* the reaction Ru(Cp)* + H* → Ru* + CpH* on Al/Ru-terminated RuAl(110): RPBE//rev-vdW-DF2 (remark: only an estimate, as no saddle converged) activation barrier from reactants adsorbed at infinite separation 2.90 eV
* reaction Ni(EtCp)2* + H* → Ni(EtCp)* + EtCpH* on Ni/Si-terminated NiSi(111) precovered with 2.6 H per nm², 1.54 nm² cell, EtCpH: 1-ethylcyclopentadiene: RPBE//rev-vdW-DF2 (remark: the layer rearranges into a higher form than its reference, and a lower one may exist; the barrier may be too low, as DFT didn't follow the whole path; DFT didn't follow the whole path; the saddle is mainly another motion than the bond's breaking) activation barrier from reactants adsorbed at infinite separation 1.10 eV
* AlI₃* + NiCl₂* -> AlClI₃* + NiCl* on Al-terminated Ni₂Al₃ (101̄1): RPBE//rev-vdW-DF2 (remark: further bonds break past the saddle) activation barrier from reactants adsorbed at infinite separation 1.47 eV
* reaction HfCp2NCl* + H* → HfCp2N* + HCl* on Hf/N-terminated HfN(100): rev-vdW-DF2 (remark: this method missed its lab check; a much lower path may exist; only an estimate, as no saddle converged; a reactant or product has no intact minimum) activation barrier from reactants adsorbed at infinite separation 3.41 eV